Formula; Symmetry; System; Functional; Result
Sc2Cu2Bi; P4/mbm; (1 0 1) face, 8.4 Å thick layer; LDA; density of states within about 0.2 eV of the Fermi level 0.697 states/eV per atom
Hf4NiAl; P4/mcc; (1 0 1) face, 8.1 Å thick layer; PBEsol; surface energy 1.98 J/m2
CrNi5; P-62m; (10-10) face, 14.7 Å thick layer; HSE06; calculated band gap 0.00 eV
RbLiCl2; P4/nmm; (100) surface, 9.4 Å film; HSE06; surface energy 0.18 J/m2